gaseous TeF5 (name: tellurium pentafluoride) was studied in PBE0-D3(BJ)//ωB97X-D3(BJ) (remark: this method's mean absolute error is over its lab check's limit), where its adiabatic electron affinity equals 5.14 eV.
The reaction O-[C4H12NSi]* + HfCl4 → O-HfCl3* + [C4H12NSi]Cl at a full inhibitor layer of bis(dimethylamino)dimethylsilane (bound by SiMe2(NMe2)2 + H* → SiC4H12N* + C2H7N; 3.1 per nm²) on amorphous Ta2O5 film surface with an areal OH density of 4.7/nm² (1.27 nm² cell) was studied in rev-vdW-DF2//r2SCAN+rVV10 (remark: not checked against measurements; one patch of a glass that a learned potential made; the slab has a lower form), where its transition-state energy (relative to the separated reactants) equals 1.51 eV, its activation barrier (from the adsorbed state) equals 1.91 eV, its reaction energy (from the separated reactants to the adsorbed products) equals 0.24 eV and its reaction energy (from the separated reactants to the separated products) equals 0.02 eV.
Within r2SCAN, an O atom (neighbours Zn at 2.01 Å (which has 5 O), Zn at 2.05 Å (4 O), In at 2.16 Å (5 O), In at 2.16 Å (4 O); 3.52 Å from the defect) at an O vacancy (charge +1; the missing O was bonded to 3 In and 1 Zn; nearest metals In at 1.9 Å, Zn at 2.2 Å, In at 2.5 Å, In at 2.8 Å and In at 2.9 Å) in InGaZnO4 in a low-density amorphous state at 5.53 g/cm³ (remark: not checked against measurements; a learned potential made the glass; this form is never the stable one in HSE06) is found to have an isotropic ¹⁷O hyperfine coupling of -84.0 MHz, a principal ¹⁷O hyperfine value (smallest in size) of -71.0 MHz, a principal ¹⁷O hyperfine value (middle in size) of -71.0 MHz and a principal ¹⁷O hyperfine value (largest in size) of -109 MHz.
The reaction [C2H3O2]* + HfCl4 → Cl* + [C2H3O2]HfCl3* at a full inhibitor layer of acetic acid (bound by AcOH → C2H3O2* + ½ H2; 7.4 per nm²) on bare W(110) slab (1.48 nm² cell) was studied in rev-vdW-DF2//r2SCAN+rVV10 (remark: not checked against measurements; an unconfirmed saddle), where its transition-state energy (relative to the separated reactants) equals 2.16 eV and its activation barrier (from the adsorbed state) equals 2.96 eV.
Zn-Mo co-doped m-ZrO2 (P21/c), 3.12 cat% Zn and 3.12 cat% Mo (stress-free, one quasi-random Zr30ZnMoO64 cell) was studied in r2SCAN+rVV10, where its effective coordination number of O equals 3.4 and its mean bond length of O equals 2.130 Å.
As on Si's site next to interstitial H in α-quartz SiO2 in P3221 (net spin 0 μB at charge +2 and 1 μB at charge +1) was studied in HISS (remark: it has rearranged away from the named sites; one charge is never the lowest (negative U); the pair isn't bound at some charges; such values missed their lab check), where its relaxation energy (charge +2, from the geometry of charge +1) equals 3.77 eV and its relaxation energy (charge +1, from the geometry of charge +2) equals 3.47 eV.
The reaction Ru(EtCp)2 → C14H17Ru* + H* (by C-H scission; Ru(EtCp)2 = bis(ethylcyclopentadienyl)ruthenium) at a full inhibitor layer of ethanol (bound by EtOH → C2H5O* + ½ H2; 5.4 per nm²) on bare Co(0001) slab (1.47 nm² cell, gas at 10 Pa) was studied in transition-state theory on r2SCAN+rVV10 (remark: not checked against measurements; an unconfirmed saddle; the inhibitors move aside, over an unknown barrier; with estimated vibrations), where its Arrhenius activation energy of the reaction from the adsorbed state (250 °C) equals 2.35 eV, its log10 of the prefactor of the reaction from the adsorbed state in s⁻¹ (250 °C) equals 13.1, its log10 of the rate constant of the reaction from the adsorbed state in s⁻¹ (250 °C) equals -9.5 and its log10 of the reaction probability per collision (250 °C) equals -22.7.
Within RPBE, the carbon vacancy in rock-salt TaC in Fm-3m (remark: not checked against measurements) is found to have an isotropic principal value of the elastic dipole (positive if it expands the crystal) of -2.6 eV.
Within ωB97M-V/SMD//B3LYP-D4, the acid-hydrolytic rupture of the Si–N linkage of Si(NH2)2F-NH2 (a molecular model of silicon nitride) by H3O⁺ in aqueous media (3 further explicit waters, etchant at 1 mol/L, associative path) (remark: this method missed its lab check; the vibrations don't confirm a saddle) is found to have a Gibbs energy of the fourth transition state relative to the separated reactants (Si-O forms, 25 °C) of -41.7 kJ/mol.
the BN(a) → B(a) + N(a) dissociation step on the Ru(0001) facet was studied in RPBE//rev-vdW-DF2 (remark: not checked against measurements), where its reaction energy (each species adsorbed separately) equals -0.30 eV.
Within scalar-relativistic r2SCAN, an isolated pair of neutral N and K atoms (lowest electronic state found, spin-unrestricted) is found to have an expectation value of S² (0.35 Å apart) of 0.00, an expectation value of S² (0.4 Å apart) of 0.00, an expectation value of S² (0.45 Å apart) of 0.00, an expectation value of S² (0.5 Å apart) of 0.00, an expectation value of S² (0.6 Å apart) of 0.00 and an expectation value of S² (0.7 Å apart) of 0.00.
the boron–tantalum neutral-atom pair in isolation (lowest electronic state found, relative to the separate atoms) was studied in scalar-relativistic r2SCAN (remark: not checked against measurements; lacks spin-orbit coupling, which matters here), where its interaction energy (1.3 Å apart) equals 6.857 eV, its interaction energy (1.4 Å apart) equals 2.964 eV, its interaction energy (1.5 Å apart) equals 0.295 eV, its interaction energy (1.6 Å apart) equals -1.395 eV and its interaction energy (1.8 Å apart) equals -2.993 eV.
Within RPBE//rev-vdW-DF2, CH2CHCHC* → CHCHCHC* + H* on Al/Ni-terminated NiAl(110) (remark: not checked against measurements) is found to have a reaction energy (each species adsorbed separately) of 0.37 eV.
Within PBEsol, GaN in the flat-layer P6_3/mmc-type hexagonal structure (planarity imposed), with Zn on 33.3% and Ta on 16.7% of cation sites (stress-free, one quasi-random Ga24Zn16Ta8N48 cell) (remark: not checked against measurements) is found to have an energy relative to the wurtzite phase of 195.5 meV per formula unit.
Within LDA, o-ZrO2 (Pca2₁, polar) ((001) film at -2% biaxial strain, single domain, axis 1 the long one and 3 along the polarization as counted from fluorite) (remark: not checked against measurements) is found to have a piezoelectric constant d33,f of a clamped film (along its normal) of -2.91 pm/V.
Within r2SCAN+rVV10, polar orthorhombic (Pca21) HfO2 ((101) film at 0% biaxial strain, uniform polarization reversal with the polar and spacer layers swapping roles) (remark: not checked against measurements) is found to have a switching barrier of 75.9 meV per formula unit, a spontaneous polarization (half the charge switched along c) of 54.0 μC/cm² and a spontaneous polarization (normal to the film) of 38.8 μC/cm².
Within r2SCAN+rVV10, one Ta atom on substrate-free monolayer 1H-MoS2 with one vacant Mo site (remark: this method missed its lab check) is found to have a binding energy (at its deepest site, against the free atom, positive if bound) of 16.20 eV, an energy relative to bulk Ta (at its deepest site) of -7.90 eV and an energy relative to an adatom on the pristine sheet (at its deepest site) of -13.08 eV.
Within r2SCAN, polar orthorhombic (Pca21) HfO2 with Y on 12.5% of the cation sites and compensating vacancies on 3.12% of the O sites (stress-free, one quasi-random Hf28Y4O62 cell, uniform polarization reversal through the tetragonal structure) is found to have a spontaneous polarization (half the charge switched along c) of 36.7 μC/cm².
AlH3Cl adspecies on the Al termination of RuAl(100) was studied in rev-vdW-DF2, where its net Bader charge on the adsorbate equals -1.22 e, its work function change on adsorption (one adsorbate per 1.07 nm²) equals 0.54 eV and its highest harmonic wavenumber of the adsorbate equals 1372 cm-1.
A tantalum-on-silicon substitution in 4H-SiC in P63mc (on the quasi-cubic site of Si, net spin 0 μB at charge +1 and 1 μB at charge 0) was studied in HSE06 (remark: such barriers missed their lab check, and real ones can be far lower), where its Marcus capture barrier (electron capture at charge +1) equals 0.05 eV.
the aqueous cleavage of the Si-C bond of SiF3-CH(SiH3)2 (a cluster model of SiC or SiCO) by water (3 further explicit waters, in pure water, an alternative to the lowest path found, associative path) was studied in LC-ωPBE-D3(BJ)/SMD//B3LYP-D4 (remark: this method missed its lab check), where its Gibbs energy barrier at 25 °C (largest rise from the reactants or any minimum reached first) equals 157.6 kJ/mol.
Within RPBE, a Cr adatom on Mo(110) (remark: the same calculation in r2SCAN+rVV10 missed its lab check on metal adatoms; functionals disagree on its spin) is found to have an adsorption energy from the free atom (negative if bound) of -2.689 eV.
A Si atom (bonded to 3 Cl and Si; one of 2 alike) of intact adsorbed Si2Cl6 on clean NiSi(010) (Pnma setting, b the shortest axis) (coverage 0.89 per nm²) was studied in RPBE ΔSCF on r2SCAN+rVV10 geometries (remark: not checked against measurements; the thin slab distorts; the surface is metastable, as it has a lower form; at best metastable, as a reacted form is lower), where its core-level Si 2p3/2 binding-energy shift (relative to Si bonded to 3 Cl and Si in gaseous Si2Cl6, after adding the adsorbate-free surface's work function) equals -1.52 eV.
Within PBE0-D3(BJ)/SMD//B3LYP-D4, Ti–O bond cleavage in Ti(OH)3-OTi(OH)3 (a cluster model of TiO2) by H2SO4 in aqueous solution (3 further explicit waters, etchant at 1 mol/L, its parts already together, a path on which the metal first binds the new group) (remark: this method missed its lab check; the change with temperature is unreliable; a lower path may exist; the metal has fewer neighbors than in many solids, so may react far more easily than its film; the metal may hold too few waters; ωB97M-V's barriers on metals are below measured ones; forms with a further bridge, which can be much lower, were left out) is found to have a log10 of the Eyring rate per bond in s⁻¹ (80 °C, 1 mol/L of preassociated etchant) of 7.0 and a log10 of the Eyring rate per bond in s⁻¹ (160 °C, 1 mol/L of preassociated etchant) of 6.9.
A surface Ti atom (bonded to H and 8 Si, and to Ge of the adsorbate; level with the adsorbate-free surface's top heavy atom; one of 2 alike) beside intact adsorbed GeH4 on clean C54-TiSi2(001) (coverage 0.64 per nm²) was studied in r2SCAN on r2SCAN+rVV10 geometries (remark: the thin slab distorts; the surface is metastable, as it has a lower form; partly dissociated, with a bond stretched by over 18%; at best metastable, as a reacted form is lower), where its Bader charge of Ti (ground state) equals 1.30 e and its Bader charge of Ti (with the core hole, counting its charge) equals 0.90 e.
the elementary step HCO* → CH* + O* on the Al-terminated (110) surface of γ-TiAl was studied in optB88-vdW//rev-vdW-DF2 (remark: not checked against measurements), where its reaction energy (each species adsorbed separately) equals -2.16 eV.
Within HSE06, wurtzite Zn0.67Mg0.33O doped with Ga (12.5% of cation sites), charge-compensated by cation vacancies (6.25% of cation sites) (stress-free, one quasi-random Zn23Mg16Ga6O48 cell, single domain) (remark: the same calculation in r2SCAN+rVV10 missed its lab check) is found to have a piezoelectric constant d33 of 19.4 pm/V, a piezoelectric constant d31 of -7.8 pm/V, a piezoelectric constant d15 of -8.3 pm/V and a piezoelectric constant d33,f of a clamped film (along c) of 10.18 pm/V.
The (102) facet of Ni2Si in Pnma (outer planes as cut: Ni/Ni/Si/Si at depths of 0.0/0.5/0.7/0.8 Å, axes: 5.0 × 3.7 × 7.0 Å) was studied in RPBE//rev-vdW-DF2 (remark: not checked against measurements), where its work function equals 4.5 eV. As measured, Ni2Si (Pnma) has a work function of 4.79 eV (polycrystal).
Within rev-vdW-DF2, transfer of one H atom from adsorbed cyclo[C(CH2CH3)CH2CH2CH2CH2] to the surface, giving cyclo[C(CH2CH3)CH2CH2CH2CH]*, on the silicon-terminated (111) facet of CoSi2 (remark: not checked against measurements) is found to have a reaction energy (each species adsorbed separately) of 0.32 eV.
Within r2SCAN+rVV10, the initially clean wurtzite ZnO(10-10) surface after adsorption of 0.7 HBr molecules per nm² (1.34 nm² cell) is found to have a mean Bader charge before the modification (surface O bonded to 1 H of the added atoms) of -1.24 e, a mean Bader charge after the modification (surface O bonded to 1 H of the added atoms) of -1.25 e, a mean length of the intact back bonds to Zn before the modification (surface O bonded to 1 H of the added atoms) of 1.884 Å and a mean length of the intact back bonds to Zn after the modification (surface O bonded to 1 H of the added atoms) of 2.042 Å.
Within detailed balance with unit sticking on rev-vdW-DF2, NiCp2 adsorbed on Si-terminated NiSi2(111) (remark: this method missed its lab check on binding energies) is found to have a log10 of the desorption rate constant in s⁻¹ (200 °C) of 6.4, a log10 of the desorption rate constant in s⁻¹ (300 °C) of 8.5 and a log10 of the desorption rate constant in s⁻¹ (400 °C) of 10.0.
NH2(a) + O(a) → NH(a) + OH(a) on tetragonal WSi2(112) (Si-terminated) was studied in harmonic transition-state theory on RPBE//rev-vdW-DF2 (remark: the surface itself rearranges), where its log10 of the forward rate constant in s⁻¹ (200 °C, per site at unit coverages) equals 0.2, its log10 of the forward rate constant in s⁻¹ (300 °C, per site at unit coverages) equals 2.2 and its log10 of the forward rate constant in s⁻¹ (400 °C, per site at unit coverages) equals 3.7.